Within r2SCAN on HSE06 geometries, Ni on Ti's site in anatase TiO2 [I41/amd] (charge -2, spin 1, about D2d symmetry, nucleus: O with 2 Ti at 1.83 to 1.91 Å and 1 Ni at 2.01 Å, 2.01 Å from the atom with the most spin, mean of 4 alike) is found to have a ¹⁷O NQCC of -1.29 MHz and a Voronoi atomic spin population ρ of 0.034 electrons.

Ga on Al's site next to a vacancy of Al in alpha-Al2O3 [R-3c] (charge -1, spin 1, about C1 symmetry, nucleus: O with 4 Al at 1.86 to 2.01 Å, 2.5 Å from the atom with the most spin) was studied in r2SCAN on HSE06 geometries (remark: the sign means little, as η is near 1), where its ¹⁷O NQCC equals -0.89 MHz.

Within r2SCAN on HSE06 geometries, a F–Sc defect pair (F<sub>O</sub>–Sc<sub>Hf</sub>) in monoclinic HfO<sub>2</sub> [P2<sub>1</sub>/c, #14] (charge +1, spin 1/2, on the O site with 3 Hf at a mean 2.08 Å, about C1 symmetry, nucleus: O with 1 Sc at 2.16 Å and 2 Hf at 2.17 to 2.23 Å, with the most spin) is found to have a ¹⁷O NQCC of -11.6 MHz and a Voronoi atomic spin population ρ of 0.666 electrons.

A P–H defect pair (P<sub>Si</sub>–H<sub>i</sub>) in hafnon (HfSiO<sub>4</sub>) (charge -1, spin 1/2, about C1 symmetry, nucleus: O with 1 Si at 1.63 Å and 2 Hf at 2.12 to 2.27 Å, 3.17 Å from the atom with the most spin) was studied in r2SCAN on HSE06 geometries (remark: this charge is never the stable one; the sign means little, as η is near 1), where its ¹⁷O NQCC equals -2.57 MHz.

Within DD-PBE0 on HSE06 geometries, a vacancy–H defect pair (V<sub>Y</sub>–H<sub>i</sub>) in cubic Y<sub>2</sub>O<sub>3</sub> [Ia-3, #206] (charge -1, spin 1/2, on the Y site with 6 O at a mean 2.28 Å, about C1 symmetry, nucleus: O with 4 Y at 2.28 to 2.35 Å, 2.81 Å from the atom with the most spin) (remark: this charge is never the stable one; the sign means little, as η is near 1) is found to have a ¹⁷O NQCC of 0.98 MHz.

A La–Ta defect pair (La<sub>Hf</sub>–Ta<sub>Hf</sub>) in HfZrO<sub>4</sub> [Pc, #7] (polar orthorhombic phase, Hf and Zr in alternate (001) planes, charge +1, spin 1/2, about C1 symmetry, nucleus: O with 2 Hf at 2.03 to 2.15 Å and 1 Zr at 2.16 Å, 4.55 Å from the atom with the most spin) was studied in r2SCAN on HSE06 geometries (remark: a lower, rearranged state exists), where its ¹⁷O NQCC equals 1.24 MHz and its Voronoi atomic spin population ρ equals 0.033 electrons.

Within r2SCAN on HSE06 geometries, a N–vacancy defect pair (N<sub>O</sub>–V<sub>In</sub>) in InGaZnO<sub>4</sub> [P2/m, #10] (Ga and Zn ordered in rows, charge -1, spin 1/2, on the In site with 6 O at a mean 2.19 Å and the O site with 1 Ga and 3 In at a mean 2.15 Å, about C1 symmetry, nucleus: O with 1 N at 1.35 Å, 1 Zn at 2.10 Å and 1 In at 2.31 Å, part of the defect, 1.35 Å from the atom with the most spin) (remark: this charge is never the stable one) is found to have a ¹⁷O NQCC of -11.5 MHz and a Voronoi atomic spin population ρ of 0.253 electrons.

A S–S defect pair (S<sub>O</sub>–S<sub>O</sub>) in β-Ga<sub>2</sub>O<sub>3</sub> [C2/m, #12] (charge +1, spin 1/2, on the O site with 3 Ga at a mean 1.91 Å and the O site with 3 Ga at a mean 1.91 Å, about Ci symmetry, nucleus: O with 3 Ga at 1.84 to 1.95 Å, 3.14 Å from the atom with the most spin, mean of 2 alike) was studied in r2SCAN on HSE06 geometries (remark: this charge is never the stable one), where its ¹⁷O NQCC equals 5.20 MHz and its Voronoi atomic spin population ρ equals 0.015 electrons.

A F–S defect pair (F<sub>O</sub>–S<sub>O</sub>) in alpha-quartz SiO<sub>2</sub> [P3<sub>2</sub>21, #154] (charge 0, spin 1/2, about C1 symmetry, nucleus: O with 2 Si at 1.61 to 1.62 Å, 1.62 Å from the atom with the most spin) was studied in r2SCAN on HSE06 geometries (remark: this charge is never the stable one), where its ¹⁷O NQCC equals -5.12 MHz and its Voronoi atomic spin population ρ equals 0.068 electrons.

Ir on the Zr site in monoclinic ZrO<sub>2</sub> (charge 0, spin 1/2, about C1 symmetry, nucleus: O with 1 Ir at 1.94 Å and 2 Zr at 2.07 to 2.19 Å, 1.94 Å from the atom with the most spin) was studied in r2SCAN on HSE06 geometries, where its ¹⁷O NQCC equals -5.07 MHz and its Voronoi atomic spin population ρ equals 0.093 electrons.

Within r2SCAN on HSE06 geometries, a Li–Na defect pair (Li<sub>Zn</sub>–Na<sub>Zn</sub>) in ZnO (charge -1, spin 1/2, about C1 symmetry, nucleus: O with 1 Li at 1.93 Å and 3 Zn at 1.93 to 1.95 Å, 2.92 Å from the atom with the most spin) is found to have a ¹⁷O NQCC of 2.29 MHz and a Voronoi atomic spin population ρ of 0.074 electrons.

Y on Zr's site next to a vacancy of O in ZrSiO4 [I41/amd] (charge 0, spin 1/2, about Cs symmetry, nucleus: O with 1 Si at 1.63 Å and 2 Zr at 2.13 to 2.32 Å, 3.31 Å from the atom with the most spin, mean of 2 alike) was studied in PBEsol on HSE06 geometries (remark: this charge is never the stable one; the sign means little, as η is near 1), where its ¹⁷O NQCC equals -2.65 MHz.

Within r2SCAN on HSE06 geometries, Co on Ti's site in tetragonal SrTiO3 [I4/mcm] (charge +1, spin 1, about C1 symmetry, nucleus: O with 1 Ti at 1.88 Å, 1 Co at 1.99 Å and 3 Sr at 2.68 to 2.77 Å, 1.99 Å from the atom with the most spin) (remark: a lower, rearranged state exists; some of the distortion may be the host's own) is found to have a ¹⁷O NQCC of -4.66 MHz and a Voronoi atomic spin population ρ of -0.019 electrons.

F on O's site next to a vacancy of Mg in MgO [Fm-3m] (charge +2, spin 3/2, about C2v symmetry, nucleus: O with 6 Mg at 2.04 to 2.14 Å, 2.95 Å from the atom with the most spin, mean of 2 alike) was studied in r2SCAN on HSE06 geometries (remark: HSE06, which gave the structure, may spread the hole too far), where its ¹⁷O NQCC equals -0.76 MHz and its Voronoi atomic spin population ρ equals 0.039 electrons.

N on O's site next to N on O's site in hexagonal La2O3 [P-3m1] (charge +3, spin 1/2, on the O site with 4 La at a mean 2.39 Å and the O site with 4 La at a mean 2.39 Å, about Ci symmetry, nucleus: O with 6 La at 2.55 to 2.92 Å, 3.29 Å from the atom with the most spin, mean of 4 alike) was studied in r2SCAN on HSE06 geometries, where its ¹⁷O NQCC equals -0.89 MHz and its Voronoi atomic spin population ρ equals 0.011 electrons.

Within r2SCAN on HSE06 geometries, an Y–Y defect pair (Y<sub>Ge</sub>–Y<sub>Ge</sub>) in hexagonal GeO<sub>2</sub> (charge -1, spin 1/2, about C1 symmetry, nucleus: O with 1 Ge at 1.81 Å, with the most spin) (remark: this charge is never the stable one) is found to have a ¹⁷O NQCC of -13.6 MHz and a Voronoi atomic spin population ρ of 0.867 electrons.

Within r2SCAN on HSE06 geometries, Sc on the Sn site in tetragonal rutile SnO<sub>2</sub> (charge 0, spin 1/2, about Cs symmetry, nucleus: O with 2 Sn at 2.16 to 2.18 Å and 1 Sc at 2.26 Å, with the most spin) is found to have a ¹⁷O NQCC of -8.54 MHz and a Voronoi atomic spin population ρ of 0.647 electrons.